At the r2SCAN+rVV10 level, the etch step CHF3(g) → CHF2 (on 1 Ge) + F (on 1 Si) (CHF3 breaking its C-F bond) on unpassivated Si0.5Ge0.5(100), p(2×2) buckled-dimer reconstruction (supercell cross-section 1.22 nm²) (remark: one random arrangement of the alloy) shows a F-C distance at the transition state (a bond that the reaction breaks) of 1.84 Å and a lower bound on the transition state's imaginary frequency of 412 cm-1.
According to r2SCAN+rVV10, the etch step COF2(g) → COF (on 1 S) + F (on 1 Zn) (COF2 breaking its C-F bond) on bare zinc-blende ZnS(110) (1.22 nm^2 surface supercell) has a F-C distance at the transition state (a bond that the reaction breaks) of 1.79 Å and a lower bound on the transition state's imaginary frequency of 129 cm-1.
According to r2SCAN+rVV10, the etch step CH3F(g) → CH3 (on 3 Ta) + F (on 3 Ta) (CH3F breaking its C-F bond) on bare θ-TaN(0001), Ta-terminated (0.89 nm^2 surface supercell) (remark: a structure isn't fully relaxed; the surface is metastable, as it has a lower form) has a F-C distance at the transition state (a bond that the reaction breaks) of 1.71 Å and a lower bound on the transition state's imaginary frequency of 508 cm-1.